clean (0001) surface of cobalt, O atom (bonded to C, and to 3 Co of the surface) of intact adsorbed butanal, coverage 1.19 per nm² / r2SCAN on r2SCAN+rVV10 geometries / Bader charge of O (ground state): -1.13 e / Bader charge of O (with the core hole, counting its charge): -0.75 e / adsorbate's gain of Bader electrons with the core hole (which overstates the charge transfer): 0.77
H/4H-SiC(11-20) at 7.5 H per nm², starting from the bare surface, 1.07 nm² cell / r2SCAN+rVV10 / mean Bader charge before the modification (surface Si bonded to 1 H of the added atoms): 2.76 e / mean Bader charge after the modification (surface Si bonded to 1 H of the added atoms): 2.89 e / mean length of the intact back bonds to C before the modification (surface Si bonded to 1 H of the added atoms): 1.794 Å / mean length of the intact back bonds to C after the modification (surface Si bonded to 1 H of the added atoms): 1.873 Å
hydroxylated (101) face of α-cristobalite SiO2 with 4.9 OH nm⁻² present as single silanols, band of the Si-O stretch of O bonded to Ru and Si (one mode per cell) at the reacting site after the step O-Ru(C5H5)(CO)2* + H2O → O-Ru(OH)(CO)2* + CpH (earlier: RuCpEt(CO)2 binds at O-H and loses Et as C2H6), 1.6 nm² cell / DFT (PBEsol) (remark: such values missed their lab check in r2SCAN+rVV10; the product may have lower forms) / harmonic wavenumber: 981 cm-1
rock-salt MgO, Cd atom occupying a Mg lattice site, charge +1, spin 1/2, about D2h symmetry, nucleus: Mg with 6 O at 2.06 to 2.15 Å, 2.15 Å from the atom with the most spin, mean of 4 alike / hybrid DFT (HSE06) (remark: the isotropic part lacks core polarization) / principal ²⁵Mg hyperfine value (smallest in size): 1.03 MHz / principal ²⁵Mg hyperfine value (middle in size): 1.09 MHz / principal ²⁵Mg hyperfine value (largest in size): 1.26 MHz